We ran r²SCAN on La5Pb3Se (No. 193) and found that its DOS at the Fermi level (SOC included) is 0.48 per eV per atom.
When Y2FeIr4Si3 (No. 115) is calculated with r²SCAN, the nearest-neighbour bond length d(Ir–Si) is 2.36 Å, the nearest-neighbour bond length d(Fe–Ir) is 2.43 Å and the nearest-neighbour bond length d(Y–Ir) is 3.12 Å.
When Rb5UO6 (No. 12) is calculated with r2SCAN shifted to the HSE06 gap, the calculated blueshift of the absorption onset from the bandgap is 0.07 eV, the photon energy hν at the 10 per micron onset of direct absorption is 1.07 eV, the direct contribution to the absorption coefficient at 589 nm is 0.36 per μm and the limiting efficiency of a 0.5-micrometre-thick solar cell based on the direct absorption spectrum is 18.1 %.
When SrZn2AlGe (Imm2) is calculated with r²SCAN, the Al quadrupolar coupling constant CQ (absolute value) is 6.55 MHz, the highest NQR transition frequency for Al is 1.88 MHz, the principal component of the electric field gradient at the germanium site is -0.86 ×10²¹ V/m², the electric field gradient asymmetry η at the germanium nucleus is 0.11, the Ge quadrupolar coupling constant CQ (absolute value) is 4.09 MHz and the highest NQR transition frequency for Ge is 0.681 MHz.
When Na2YCl5 (No. 63) is calculated with HSE, the calculated smallest direct gap is 6.03 eV and the calculated band gap with SOC is 5.95 eV.
We ran r2SCAN+rVV10 on K2CrNp2S6 (No. 12) and found that its nearest-neighbour bond length d(Cr–S) is 2.47 Å, its nearest-neighbour bond length d(Np–S) is 2.74 Å and its nearest-neighbour bond length d(K–S) is 3.15 Å.
When Mg3PN (No. 62) is calculated with r²SCAN, the nearest-neighbour bond length d(Mg–N) is 2.11 Å and the nearest-neighbour bond length d(Mg–P) is 2.63 Å.
We ran r²SCAN on Sc6As2S (C2/m) and found that its second-order elastic constant C46 is -7.7 GPa.